Computed values

[LAK on r2SCAN geometries] a-InZnO (In:Zn = 5:1), In atom (with a share of the trapped electrons; neighbours O at 2.09, 2.12, 2.18 and 2.25 Å; nearest metal In at 2.94 Å; 1.93 Å from the defect) at an O vacancy with one H 2.8 Å away (charge -1; as H on metal; the missing O was bonded to 3 In; the metals nearest to the vacant site are In at 1.5 Å, In at 1.9 Å, In at 2.3 Å, In at 2.8 Å and In at 3.4 Å) (remark: such values missed their lab check, which had only other elements; a learned potential made the glass; metals trap two of the electrons, and in HSE06 such forms are almost never as stable as charge +1; the sign means little, as η is near 1): nuclear quadrupole interaction constant C_Q(¹¹⁵In) = -193 MHz, asymmetry η_Q of the quadrupole coupling tensor = 0.86
[HSE06 on r2SCAN geometries] amorphous In-Ga oxide (In:Ga = 3:1), In atom (neighbours O at 2.11, 2.16, 2.16, 2.20, 2.20 and 2.24 Å; nearest metal In at 3.17 Å; 2.71 Å from the defect) at interstitial H (charge +1; as a hydroxyl; nearest metals In at 2.5 Å, In at 2.7 Å, In at 2.9 Å, In at 3.0 Å and In at 3.1 Å) (remark: such values missed their lab check, which had only other elements; a learned potential made the glass): nuclear quadrupole interaction constant C_Q(¹¹⁵In) = -156 MHz, asymmetry η_Q of the quadrupole coupling tensor = 0.58
[HSE06 on r2SCAN geometries] a-InGaZnO4 cooled at a rate of 270 × 10¹² K/s, In atom (bonded to 5 O; to 6 O without the defect; 2.54 Å from the defect) at an O vacancy with one H 4.0 Å away (charge -1; as H on metal; the missing O was bonded to 2 In and 1 Ga; the metals nearest to the vacant site are Zn at 1.7 Å, In at 2.0 Å, In at 2.5 Å, Zn at 3.0 Å and Ga at 3.5 Å) (remark: such values missed their lab check, which had only other elements; a learned potential made the glass; it may ionize in a larger cell; metals trap two of the electrons, and in HSE06 such forms are almost never as stable as charge +1): nuclear quadrupole interaction constant C_Q(¹¹⁵In) = 222 MHz
[r2SCAN] In-Ga-Zn oxide (amorphous, 4:2:3 metal atomic ratio), In atom (bonded to 4 O; 3.45 Å from the defect) at an O vacancy (charge +2; the missing O was bonded to 2 In, 1 Ga and 1 Zn; nearest metals In at 2.1 Å, Zn at 2.3 Å, Ga at 2.5 Å, In at 2.7 Å and In at 3.4 Å) (remark: such values missed their lab check, which had only other elements; a learned potential made the glass): nuclear quadrupole interaction constant C_Q(¹¹⁵In) = -116 MHz, asymmetry η_Q of the quadrupole coupling tensor = 0.74